DFT results

## amorphous Si3N4 with surface densities of 4.3 NH2 and 4.3 NH per nm², reaction Mo(CO)6 → Mo(CO)5* + CO at a full inhibitor layer of trichloro(propyl)silane (bound by Si(nPr)Cl3 + H* → SiC3H7Cl2* + HCl; 2.6 per nm²), less one molecule per cell,, 1.16 nm² cell
r2SCAN+rVV10 results
remark: one patch of a glass that a learned potential made; the slab has a lower form
d(Mo–N) of the reacting pair at the TS: 2.91 Å
d(Mo–C) of the reacting pair at the TS: 3.11 Å